Calculations on MoIrCo intermetallic (No. 11) with r2SCAN yield a Debye temperature ΘD from the average sound velocity of 447.9 K. With PBEsol, we obtain for CaLaGa₄ intermetallic (No. 216) a wavenumber of the lowest-lying optical phonon at the Brillouin zone centre (negative if imaginary) of 97.37 cm^-1. Calculations on Sc₂Pt₆B (scandium platinum boride) (No. 225) with vdW-DF3-opt1 yield a formation enthalpy of -0.97 eV/atom. Calculations on CdPb₃SSe₃ (No. 99) with r2SCAN yield a unit-cell parameter a of 4.268 Å, a c lattice constant of 12.02 Å, a theoretical density of 7.605 g/cm3, a ⟨dNN⟩ of 2.884 Å, a d_min(Cd–first shell) of 2.720 Å and a longest Cd bond length in the first coordination shell of 3.019 Å. Calculations on C₈H₁₂S₄ (No. 2) (pressurized to 1.5 GPa) with rVV10 (remark: doubtful) yield a direction-averaged hole mass mh (harmonic mean) of 2.192 mₑ. With SevenNet-0 (machine-learned potential), we obtain for MgSc₃O (magnesium scandium oxide) (No. 65) a Debye temperature ΘD from the average sound velocity of 388.9 K. Calculations on CCl4 (Fdd2) with PET-MAD-S 1.6+D3(BJ) (machine-learned potential) yield a mean atomic volume of 26.4 A^3/atom. With PBEsol, we obtain for Co₃GaGe₂ (cobalt gallium germanide) (No. 191) an electronic DOS in a window of about ±0.2 eV centered on the Fermi energy of 0.835 states/eV per atom, a spin polarization near the Fermi level of -39.84 %, a G_VRH of 93.10 GPa, a VRH Young's modulus of 237.1 GPa, an elastic modulus C11 of 293.2 GPa and an elastic modulus C12 of 126.7 GPa. Calculations on Li₃NaH₄Se₄ (No. 3) with HSE06 yield a unit-cell parameter a of 6.029 Å, a b lattice parameter of 5.962 Å, a c lattice constant of 6.690 Å, a theoretical density of 2.519 g/cm3, a ⟨dNN⟩ of 1.878 Å and a cell angle beta (conventional cell) of 94.43 deg. With LDA (VWN), we obtain for BaCaBiBr (R-3m) (remark: doubtful) a direction-averaged hole mass mh (harmonic mean) of 1.360 mₑ. With PET-MAD-S 1.6 (machine-learned potential), we obtain for Hf₂Ti₂Cu₃ intermetallic (No. 156) a formation enthalpy of -0.07 eV/atom. With r2SCAN, we obtain for Ag2InSbSe4 (Aem2) a formation enthalpy of -0.31 eV/atom. With PBEsol, we obtain for Ir₂Na₂Rb₃KBr₁₂ (No. 8) (remark: doubtful) an electron effective mass of 0.92 mₑ. With GAM, we obtain for Sn2Ge2SSe3 (I4/mmm) a formation enthalpy of -0.15 eV/atom. With LDA, we obtain for Zn₃CdSe₂Te₂ (No. 160) (remark: doubtful: it includes the strain energy of another functional's geometry) a formation enthalpy of -0.37 eV/atom. Calculations on AgLaPbS₂Se (No. 63) with AM05 (remark: doubtful: it includes the strain energy of another functional's geometry) yield a formation enthalpy of -1.04 eV/atom.